crystal  space group  case  theory  remark  result
Pb₂CdS₃ (100) surface  Imm2  t_film = 4.2 Å  HISS  -  ionization potential (IP) 5.87 eV
YIrSi (010) surface  Pnma  t_film = 4.2 Å  HSEsol  -  work function φ 2.72 eV
K₂TaSnO₆  Fm3̄m  Sb substitutional on Sn, 1 out of 4  OFR2  doubtful: it includes the strain energy of another functional's geometry  ΔE_sub -0.96 eV
AgAl₇  Fm3̄m  Cd substitutional on Ag, 1 out of 4  HSE  doubtful: it includes the strain energy of another functional's geometry  ΔE_sub 0.41 eV
Ti3Pt  Pm-3n  -  r2SCAN-L  -  near-Fermi-level density of states (DOS, window half-width ≈ 0.4 eV) 1.263 states/eV per atom
Mn₃PtN  P4̄m2  neutral Pt antisite on the Mn site (site 2 of 2), 40-atom supercell  r²SCAN  -  near-Fermi-level density of states (DOS, window half-width ≈ 0.4 eV) 0.398 states/eV per atom; spin polarization near the Fermi level -1.78 %; net spin magnetisation per cell 4.594 μ_B; largest on-site spin moment 3.487 μ_B
HgZn3Se3Te  P3m1  neutral Te vacancy, 32-atom cell, from the pure elements  HSE  doubtful: it includes the strain energy of another functional's geometry  formation energy 0.32 eV
ordered In₀.₆Al₀.₄As  C2/m  -  r²SCAN  -  cell length a 13.02 angstrom; lattice parameter b 3.879 angstrom; length of lattice vector c 9.651 angstrom
Ti₈C₄NO₃  R3̄m  -  r2SCAN+D3(BJ)  -  near-Fermi-level density of states (DOS, window half-width ≈ 0.4 eV) 0.374 states/eV per atom
Mn₂CoAl  F4̄3m  Re substitutional on Co, 1 out of 8  MACE-MPA-0 (machine-learned potential)  -  ΔE_sub 0.79 eV
Rb₂PdI₆  I4/m  neutral missing I atom (5-fold site), 36-atom supercell  PBEsol+SOC  -  net spin magnetisation per cell 0.938 μ_B; largest on-site spin moment 0.271 μ_B; largest single-atom μ_orb (magnitude) 0.009 μ_B
ordered WHf₀.₅Ti₀.₅SiGe₃  C2  -  r²SCAN  -  average volume per atom 15.5 Å^3/atom
Mg₂GeSi₂O₈  C2/m  -  MACE-MPA-0 (machine-learned potential)  -  VRH shear modulus G 75.74 GPa; E_Hill 186.5 GPa; Hill-averaged Poisson ratio 0.231; longitudinal sound velocity vl (polycrystalline) 7.779 km/s; isotropic aggregate VS 4.601 km/s; Debye temperature from elastic constants 684.3 K
Sc4HfRu  P4/mmm  (110) surface, 4.5 Å film  GGA-PBEsol  -  surface energy 1.39 J m⁻²
ordered MoS₀.₅Se₁.₅  Pmn2₁  -  r2SCAN+rVV10  -  density ρ 6.373 g/cc; mean NN distance 2.465 angstrom; cell length a 3.271 angstrom; lattice parameter b 5.663 angstrom; length of lattice vector c 12.96 angstrom; Se–neighbour distance averaged over the 3 closest atoms 2.526 angstrom
SrAu2In  R-3m  Cd substituting for In, 1 in 8  WC  doubtful: it includes the strain energy of another functional's geometry  ΔE_sub 0.14 eV
IrSF  P3m1  -  r2SCAN+D3(BJ)  -  cell length a 3.349 angstrom; length of lattice vector c 4.730 angstrom; density ρ 8.792 g/cc; mean NN distance 2.249 angstrom; average layer-to-layer distance 4.730 angstrom
Hf₃Ta₄C₇  P1̄  Sc substitutional on Hf (site 2 of 2), 1 out of 6  PET-OMat-S (machine-learned potential)  -  ΔE_sub 0.28 eV
Ca₅Ag₄Zn  -  (101)-oriented film, ~7 Å thick ({510} of the parent cubic lattice)  HISS+SOC  -  computed VBM–CBM gap 0.00 eV
Pt₃CuAl₆  P3m1  -  GGA-PBEsol  -  average volume per atom 15.6 Å^3/atom
ordered ZnSiP₀.₅As₁.₅  C2  -  r2SCAN+SOC  -  computed widest DOS gap near the Fermi level EF 1.374 eV; computed energy separation between the highest filled and lowest empty states 1.374 eV
YCuBC (100) surface  P4/nmm  t_film = 5.3 Å  GGA-PBEsol  -  surface energy 2.17 J m⁻²
VWRhPt  Pmmm  Cu substitutional on Pt, 1 out of 8  HSE  -  near-Fermi-level density of states (DOS, window half-width ≈ 0.4 eV) 0.435 states/eV per atom
Al₃B₂P₄As  Cm  -  HISS+SOC  -  computed VBM–CBM gap 1.57 eV
Tl₂CrF₆ (101̄1) surface  P3̄m1  t_film = 10.4 Å  HISS  -  largest on-site spin moment 1.756 μ_B
TaVGe  Pnma  (010) surface, 3.4 Å film  r2SCAN+D3(BJ)-ATM  -  surface energy 2.76 J m⁻²
YRh₄Ge₂  P4₂/mnm  Ru substitutional on Rh, 1 out of 16  HSE  doubtful: it includes the strain energy of another functional's geometry  ΔE_sub 0.62 eV
Ca₂ScO₃ (001) surface  Immm  t_film = 4.9 Å  GGA-PBEsol  -  near-Fermi-level density of states (DOS, window half-width ≈ 0.2 eV) 0.406 states/eV per atom
ScRh₂Si (100) surface  I4/mmm  t_film = 6.2 Å  r²SCAN  -  computed VBM–CBM gap 0.00 eV
SrNi₃Si₂  P6₃/mmc  neutral Ni antisite on the Si site, 36-atom supercell  HSE  -  near-Fermi-level density of states (DOS, window half-width ≈ 0.4 eV) 0.356 states/eV per atom
ordered Hf₀.₅Zr₀.₅Sn₃S₈  Cm  -  PET-MAD-S 1.6+D3(BJ) (machine-learned potential)  -  bulk elastic modulus 37 GPa
SrAu₂Ga₂Sn  -  (112̄0)-oriented film, ca. 9 Å thick, outermost gold exchanged for copper  GGA-PBEsol  -  computed VBM–CBM gap 0.00 eV